DFT results

At the r2SCAN with HSE06 band edges level, a Ni-for-Mg substitution (Ni_Mg) in cubic MgS₄Zn₃ (P-43m, #215) shows a unpaired electrons (charge +1) of 3, a unpaired electrons (charge 0) of 2 and a unpaired electrons (charge -1) of 1.

At the hybrid DFT (HSE06) level, a Li-for-Mg substitution (Li_Mg) in trigonal As₂Mg₂Sr (P-3m1, #164) shows a transition level above valence band (0/-1) of 0.05 eV and a transition level below conduction band (0/-1) of 1.90 eV.

According to DFT (r2SCAN), the (001) surface plane of monoclinic AuF₄Pd (C2/c, #15) (top layer Au, then F) has a work function of 6.5 eV.

According to hybrid DFT (HSE06), the (10-1) surface plane of monoclinic Bi₂O₁₂PdSe₄ (P2₁/c, #14) (top layer half a layer of Se₂O₄, then O, Bi, O, SeO, PdO₂, SeO, O, Bi, O, Se₂O₄ and O, from the bulk band edges) has an electron affinity of 3.2 eV.

At the r2SCAN+rVV10 level, the (001) surface plane of orthorhombic Ca₅SSe₄ (Immm, #71) (top layer half a layer of CaSe, then CaSe, CaSe and CaS and, on the other side, top layer half a layer of CaSe, then CaSe and CaS) shows a mean surface energy of 0.84 J/m² and a mean tensile surface stress averaged over directions of 0.6 N/m.

At the hybrid DFT (HSE06) level, the (010) surface plane of orthorhombic CuN₆O₁₂PbTl₂ (Fmmm, #69) (top layer half a layer of Tl₂O₄, then N, from the bulk band edges) shows an electron affinity of 4.3 eV.

According to r2SCAN+rVV10, the (100) surface plane of cubic Au₃Bi₄La₃ (I-43d, #220) (top layer half a layer of La₂Au₂, then 2 Bi, from the bulk band edges) has an ionization energy of 4.1 eV.

At the r2SCAN+U level, the (010) surface plane of triclinic CaCoO₈P₂Sr (P-1, #2) (top layer O, then O (out of PO), half a layer of O, P (out of PO) and Co) shows an outer atoms move out from slab middle (O) of -0.51 Å.

According to DFT (r2SCAN), the (0001) surface plane of hexagonal BSi₃Tb₅ (P6₃/mcm, #193) (top layer half a layer of Tb₂B, then Tb₃Si₃) has a surface energy of 1.0 J/m2.

According to r2SCAN with HSE06 band edges, the Se vacancy (V_Se) in cubic CdSe₄Zn₃ (P-43m, #215) has a transition level above valence band (+2/0) of 1.21 eV and a transition level below conduction band (+2/0) of 0.89 eV.

According to r2SCAN+rVV10, AlS (R-3m) has a nearest neighbours (Al–S) of 2.31 Å.

At the hybrid DFT (HSE06) level, the (11-20) surface plane of rhombohedral O₆Pb₂TiZr (R3m, #160) (top layer O, then half a layer of O and Pb₂ZrTiO₂, from the bulk band edges) shows an electron affinity of 1.5 eV.

According to r2SCAN+U+rVV10, the (10-13) surface of TiBr2 (P-3m1) (ending in Br over Br, Ti and Br) has an outer atoms move out from slab middle (Br) of -0.33 Å.

According to r2SCAN with HSE06 band edges, the Ge vacancy (V_Ge) in hexagonal CuGeSe₇Y₃ (P6₃, #173) (remark: further charges may be stable) has an emission width at 300 K (electron capture at charge +1) of 0.36 eV.

According to DD-RSH-CAM, a Br-for-Se substitution (Br_Se) in monoclinic AuCuSe₄ (P2₁/m, #11) (2e site (0.65, 0.25, 0.07)) (remark: further charges may be stable) has a transition level above valence band (+1/0) of 0.38 eV and a transition level below conduction band (+1/0) of 0.02 eV.

At the r2SCAN with HSE06 band edges level, Cu on Zn's site in stannite CuZn2InS4 (I-42m) (in the growth that favours it most) shows a formation energy with Fermi level in mid gap of 0.09 eV.

At the r2SCAN with HSE06 band edges level, a C-for-N substitution (C_N) in tetragonal N₂Sr₂Zn (I4/mmm, #139) (remark: further charges may be stable) shows a transition level above valence band (0/-1) of 1.11 eV and a transition level below conduction band (0/-1) of 0.57 eV.

At the DFT (r2SCAN) level, the (110) surface of NaBa2ReO6 (Fm-3m) (ending in 2 O over NaBa2ReO2, from the bulk band edges) shows an electron affinity of 3.5 eV.

According to DFT (r2SCAN), the (010) surface plane of monoclinic Al₂Fe₈Si (C2/m, #12) (top layer Al2Fe8Si, then Al2Fe8Si) has a work function of 4.7 eV.

According to hybrid DFT (HSE06), V_O-mediated N_O diffusion in corundum Al₂O₃ (singly negative) (remark: At the highest saddle the closed shell isn't the lowest electronic state) has a migration barrier (in all three dimensions) of 5.21 eV and a top of the highest hop in which the guest moves of 4.64 eV.

At the r2SCAN with HSE06 band edges level, Al on Si's site in diamond cubic Si (Fd-3m) shows a transition level above valence band (0/-1) of 0.14 eV and a transition level below conduction band (0/-1) of 1.00 eV. When Si (Fd-3m) is measured, the defect level above the valence band is 0.067 eV (for Al, acceptor, substitutional) and the defect level above the valence band is 0.069 eV (for Al, acceptor, optical ionization).

According to hybrid DFT (HSE06), a random substitutional alloy of CuAl₀.₁₂₅In₀.₈₇₅Se₂ (I-42d, #122) has a calculated band gap with spin-orbit coupling of 0.87 eV and a calculated gap bowing of 0.30 eV.

At the r2SCAN+rVV10 level, the (-111) surface plane of triclinic CuP₁₀ (P-1, #2) (top layer P, then 2 Cu) shows a surface energy of 0.3 J/m2.

At the r2SCAN+rVV10 level, the (100) surface plane of β-O₂Se (top layer half a layer of SeO, then O, from the bulk band edges) shows an electron affinity of 3.2 eV.